Computed values

1. tetragonal Be1 Mg1 Sb4 Sn2 (I-42m): DFT-LDA computed band gap 0.0 eV
2. monoclinic Ga2 Ni1 S4 (C2/m): PBE0 magnetic moment 0.0 μB per atom
3. monoclinic Al4 N3 P1 (Cm): r²SCAN lattice constant a 12.06 Å, lattice constant b 3.290 Å, lattice constant c 5.700 Å, density 2.990 g/cm³, mean distance to the nearest neighbour 1.956 Å, β of the conventional cell 117.3 °
4. monoclinic ordered Pb2ZnSe1.5Te1.5 (Cm): GGA-PBEsol volume 30 Å³ per atom
5. monoclinic Nb1 O5 V1 (P2_1/m): rVV10 (remark: doubtful) hole mass (harmonic mean over directions) 2.418 m_e
6. Heusler MnPd2In, -0.75% (001) biaxial strain: r²SCAN density of states within about 0.2 eV of the Fermi level 0.410 states/eV per atom, mean Fermi velocity 8.552 10⁵ m/s, spin polarisation near the Fermi level -17.48 %, largest spin moment on one atom 4.308 μB, energy relative to the unstrained cell 0.075 meV/atom, mean in-plane stress, positive in tension -0.215 GPa; vs expt.: unstrained MnPd2In (cubic, Fm-3m): ordered moment 4.3 μB (for Mn, 4.2 K)
7. hexagonal Al1 Na1 Si1 (P-6m2): optB88-vdW (remark: without LO-TO splitting) highest zone-center phonon 454 cm⁻¹
8. rhombohedral ordered Ga0.8Al0.2N (R3m): GGA-PBEsol volume 11 Å³ per atom
9. tetragonal La1 Pb3 Pt1 (I4mm): r²SCAN+SOC computed band gap 0.0 eV
10. LiCu2BiS4 (I-42m), +0.75% biaxial strain in the (001) plane: r²SCAN lowest optical phonon at the zone centre (negative if imaginary) 71.19 cm⁻¹
11. hexagonal C1 Ti1 (P-6m2): SCAN formation energy -0.3 eV per atom; vs expt.: C1 Ti1 (Fm-3m): formation enthalpy -44.1 kcal/mol (298 K, composition TiC0.996, corrected with newer TiO2 formation heat, combustion calorimetry)
12. orthorhombic Cu2 In1 Zr1 (Pmmm): HSE density of states within about 0.2 eV of the Fermi level 0.452 states/eV per atom, mean Fermi velocity 6.459 10⁵ m/s
13. tetragonal Nb2 Tl1 (I4/mmm): rSCAN density of states within about 0.2 eV of the Fermi level 0.701 states/eV per atom, mean Fermi velocity 3.901 10⁵ m/s
14. monoclinic ordered In0.5Ga0.25Al0.25Te (C2): HSE formation energy -0.4 eV per atom
15. monoclinic Ba2 O5 Y2 (C2/m), -4.5% strain applied along the [100] axis: GGA-PBEsol (remark: without LO-TO splitting) highest zone-center phonon 519 cm⁻¹
16. Ba2Cu3AgO4 (C2/m), +2% uniaxial strain along [010], other dimensions held: GGA-PBEsol energy relative to the unstrained cell 2.130 meV/atom, uniaxial stress, positive in tension 2.010 GPa